Bi$_2$MnTiO$_6$ (space group R3, #146) by r²SCAN+U => average net Bader charge per Bi atom 1.94 e, average net Bader charge per Mn atom 1.54 e, average net Bader charge per Ti atom 2.34 e, average net Bader charge per O atom -1.29 e
SrPt8P2 (space group C2/m) by r2SCAN meta-GGA => volume 16.4 Å³/atom
Y$_2$InGe (space group P2$_1$/m, #11) by r2SCAN meta-GGA => perceptual lightness L* 71, CIELAB a* -1, colour coordinate b* -3, C* value in CIELAB color space 3
CdZnO$_2$ (space group Pna2$_1$, #33) by HSE06 hybrid DFT => theoretical band gap 1.60 eV